## Nb(110) + 26.1 F/nm² (adsorbed on the bare surface), reaction HF(g) → F(surface) + 1/2 H2(g), periodic surface cell, 0.92 nm² in area
rev-vdW-DF2//r2SCAN+rVV10 results
remark: r2SCAN+rVV10 missed its lab check; a rebuilt layer, which a real surface needn't reach
mean reaction energy (from zero up to this coverage): -1.47 eV

## galena (PbS) [Fm-3m, No. 225], Sn_{S} center, μi = μi(pure element) for every species
DFT-HSE06 results
remark: a lower state may be missing; not checked against measurements
formation energy with Fermi level in mid gap: 3.27 eV
most stable charge with Fermi level in mid gap: -2 e
formation energy with Fermi level at valence band top (charge -2): 4.07 eV

## COOH adsorbed on Ir(111) precovered with 1.9 (EtCp) per nm², 1.61 nm² cell
RPBE//rev-vdW-DF2 results
remark: the same calculation in rev-vdW-DF2 missed its lab check on clean surfaces; the clean surface's cell may differ in width
change in adsorption energy from the clean surface (positive if weaker): 0.04 eV

## Si_2O≡Si• dangling bond with added OH, near the HfSiO4/Si(001) interface, interface 1 (HfSiO4 on the upper Si(001) face), 0.7 Å into the Si
DFT-r2SCAN results
remark: one site in one model; the site was built around H, so may be tight; a lower structure may be missing; not checked against measurements
binding energy (positive if bound) relative to a free OH radical (charge 0 before and after): 5.02 eV
binding energy (positive if bound) relative to a free OH radical (Fermi level at the VBM of Si): 4.98 eV
binding energy (positive if bound) relative to a free OH radical (Fermi level at mid-gap of Si): 5.02 eV
binding energy (positive if bound) relative to a free OH radical (Fermi level at the CBM of Si): 5.02 eV

## amorphous 1:3:6 indium-gallium-zinc oxide, O atom (bonded to 2 In and 2 Zn; 3.50 Å from the defect) at interstitial H (charge -1; as a hydroxyl; nearest metals Zn at 2.5 Å, Zn at 2.6 Å, In at 2.7 Å, In at 2.8 Å and In at 3.1 Å)
DFT-r2SCAN results
remark: such values missed their lab check; a learned potential made the glass; metals trap two of the electrons, and in HSE06 such forms are almost never as stable as charge +1
quadrupole coupling C_Q of ¹⁷O: -3.42 MHz
field-gradient asymmetry η: 0.80

## gaseous NbCl4(NEtMe)⁺, doublet, cation of: tetrachloro(ethylmethylamido)niobium
ωB97X-D3(BJ) results
remark: the ion is at best metastable
shortest Nb-Cl distance (center to ligand): 2.207 Å
longest Nb-Cl distance (center to ligand): 2.282 Å
Nb-N distance: 2.132 Å
smallest Cl-Nb-Cl angle: 97 degrees
largest Cl-Nb-Cl angle: 154 degrees
smallest Cl-Nb-N angle: 77 degrees

## (0001) surface of β-Si3N4 with 6.0 NH2 nm⁻² and 6.0 NH nm⁻², etch step (*N)2(*NH)Si(NH2) + HF(g) + H2O(g) → (*N)2(*NH)SiF + H2O(g) + NH3(g) (HF replacing NH2, with H2O as the proton's relay), periodic surface cell, 1.50 nm² in area
transition-state theory on r2SCAN+rVV10 results
remark: this method missed its lab check on barriers; a lower path may exist
log10 of the rate constant of crossing the barrier in s⁻¹ (from the adsorbed state, 25 °C): -8.4
log10 of the rate constant of crossing the barrier in s⁻¹ (from the adsorbed state, 250 °C): 1.0
log10 of the rate constant of crossing the barrier in s⁻¹ (from the adsorbed state, 600 °C): 6.0

## Al,Mo-codoped polar orthorhombic Hf0.5Zr0.5O2 (Pca2₁) with 12.5% Al and 6.25% Mo on the cation sites, no applied stress, one SQS realization with cell contents Hf13Zr13Al4Mo2O64
DFT (LDA) results
mean static permittivity (at fixed strain): 27.0
static permittivity along the long axis a (at fixed strain): 20.5
static permittivity along b (at fixed strain): 30.0
static permittivity along the polar axis c (at fixed strain): 30.5

## adsorbed Au2 cluster on the basal plane of monolayer 1T-PtSe2, most stable cluster geometry obtained, surface reaction not included
r2SCAN+rVV10 results
remark: this method missed its lab check
binding energy per atom against isolated adatoms (positive if bound): 0.47 eV
energy to detach one atom as an isolated adatom: 0.93 eV
energy per atom relative to the bulk metal: 1.80 eV
binding energy per atom against free atoms (positive if bound): 2.02 eV

## gaseous Si(GeH3)(OMe)3, name: (germyl)trimethoxysilane
G0W0@ωB97X-D3(BJ)//ωB97X-D3(BJ) results
binding energy of occupied level 1 (counted from the highest, with levels of like energy grouped): 10.0 eV
binding energy of occupied level 2 (counted from the highest, with levels of like energy grouped): 11.1 eV
binding energy of occupied level 3 (counted from the highest, with levels of like energy grouped): 11.6 eV
binding energy of occupied level 4 (counted from the highest, with levels of like energy grouped): 11.9 eV
binding energy of occupied level 5 (counted from the highest, with levels of like energy grouped): 12.1 eV
binding energy of occupied level 6 (counted from the highest, with levels of like energy grouped): 12.4 eV

## bare Si(100), with buckled dimers (p(2×2)), one impact of a neutral 25 eV Xe atom, incident along the normal, aimed at a point 0.1 Å from the highest Si atom, on a line that passes 0.10 Å from Si at the top and 1.82 Å from Si 1.4 Å below the top, slab at 0 K
r2SCAN molecular dynamics results
remark: the slab is thin for this impact; one trajectory, not a mean
kinetic energy of the atoms that stay (at the run's end, after 593 fs): 4.82 eV
gain in potential energy (at the run's end, after 593 fs): 8.79 eV
energy carried off by the damping that stands for the surrounding solid (at the run's end, after 593 fs): 7.83 eV

## amorphous 2:1:2 indium-gallium-zinc oxide, O atom (bonded to 2 In and 2 Zn; 3.50 Å from the defect) at interstitial H (charge +1; as a hydroxyl; nearest metals Zn at 2.5 Å, Zn at 2.6 Å, In at 2.8 Å, In at 2.8 Å and In at 3.2 Å)
LAK on r2SCAN geometries results
remark: such values missed their lab check; a learned potential made the glass; includes a lasting rearrangement of the glass
quadrupole coupling C_Q of ¹⁷O: 1.99 MHz